We ran DFT-r2SCAN on a Zn atom (bonded to 4 O; 3.20 Å from the defect) at an O vacancy (charge 0; the missing O was bonded to 2 Ga and 1 Zn; nearest metals Zn at 1.6 Å, Ga at 1.8 Å, Ga at 1.8 Å, Zn at 3.2 Å and In at 3.4 Å) in amorphous InGaZnO4 (cooled at 270 K/ps) (remark: not checked against measurements; a learned potential made the glass; with the core hole its sign may differ) and found that its initial-state Zn 1s binding energy relative to the average for zinc in the defect-free film is -0.26 eV and its defect-induced initial-state shift in the Zn 1s binding energy of the same atom is 0.22 eV.